Simulation summary

DFT-r2SCAN gives a Ga atom (bonded to 5 O; to 4 O without the defect; 2.45 Å from the defect) at interstitial H (charge -1; as a hydroxyl; nearest metals Ga at 2.4 Å, Ga at 2.4 Å, Zn at 2.6 Å, Zn at 3.1 Å and Zn at 3.1 Å) in amorphous InGaZnO4 (remark: such values missed their lab check; a learned potential made the glass; metals trap two of the electrons, and in HSE06 such forms are almost never as stable as charge +1; includes a lasting rearrangement of the glass) a C_Q (e²qQ/h) of ⁷¹Ga of 21.0 MHz and an EFG asymmetry parameter η of 0.13.